Hg(Al) in orthorhombic ordered Al0.5Ga0.5H3 (Imma) (1 out of 4) was studied in PBE, where its lattice parameter a equals 6.673 Å, its unit cell dimension b equals 6.648 Å, its lattice parameter c equals 9.453 Å, its average of the 6 shortest interatomic distances from the doping site equals 1.893 Å and its change in cell volume per atom equals 5.921 %.
Within SevenNet-0 (machine-learned potential), neutral Co(Si) (10-fold site) in rhombohedral CoAgSi4 (R-3m) (24-atom supercell, referenced to the pure elements) (remark: doubtful: it relaxed to a cell whose proportions differ from the given one's by over 8%) is found to have a formation enthalpy of -1.08 eV.
a tetragonal RuIrO4(100) slab (P-42_1m) (t_film = 6.7 Å) was studied in PBEsol, where its electronic density of states near the Fermi level (within about 0.2 eV) equals 0.794 states/eV per atom.
a cubic InBTeF4(110) slab (F-43m) (t_film = 13.6 Å) was studied in r²SCAN+SOC (remark: doubtful: the cells may differ in a second way, such as a distortion that only some of them made, so their differences needn't come from the stated change), where its electronic density of states near the Fermi level (within about 0.2 eV) equals 0.120 states/eV per atom.
a trigonal Al2NP(11-20) slab (P3m1) (t_film = 3.5 Å) was studied in PBE, where its VBM depth below vacuum equals 5.71 eV.
a tetragonal Ba2HfO4(001) slab (I4/mmm) (t_film = 20.3 Å) was studied in PBEsol, where its conduction band minimum below the vacuum level equals 0.75 eV.
Within PBE+D3(BJ), rhombohedral InGaSeTe (R3m) is found to have a bulk modulus K of 27 GPa.
Within r2SCAN, the (11-20) surface of IrPtAu2 (P-6m2) (5.5 Å film) is found to have a surface formation energy of 1.46 J/m^2.
Within LDA, Sn(In) in rhombohedral InAlAsSb (R3m) (1 out of 7) is found to have a theoretical energy separation between the highest filled and lowest empty states of 0.000 eV.
Cl substituting for Se (site 1 of 4) in BiSbSe2Te (Cm) (1 in 12) was studied in r²SCAN+D3(BJ), where its substitution energy E_sub equals -0.12 eV.
Within PBEsol, the (001) surface of Na2LiNi3O6 (P-1) (18.6 Å film) is found to have an average nearest-neighbor distance of 1.956 Å, a film thickness (nucleus to nucleus) of 16.94 Å and a shortest nearest-neighbor distance of 1.854 Å.
Within r²SCAN+rVV10, orthorhombic Ti2CTeSe (Cmcm) (remark: doubtful: it includes the strain energy of another functional's geometry) is found to have an alloy formation enthalpy from the I4/mmm parent compounds Ti2CTe2 and Ti2CSe2 of 3.544 meV/atom.